DFT results

Task: estimate the r²SCAN result for the (131) facet of Nb6O (C2/m).
Answer: work function φ 4.15 eV

Q: What does HSEsol give for CuIn26As26I (R3m)?
A: The average volume per atom is 27.7 Å³/atom.

Task: estimate the r²SCAN result for the (100) surface of MgZnSiO4 (Pnma).
Answer: surface energy γ 0.78 J m-2

In experiments on AlLi3N2 (Ia-3), the density is 2.33 g/cm³ (antifluorite type).
Q: What does r2SCAN+rVV10 give for AlLi3N2 (Ia-3)?
A: The volumetric mass density is 2.42 g/cm3, the energy above the convex hull of competing phases is -158 meV atom⁻¹ and the E_coh per atom is 4.06 eV atom⁻¹.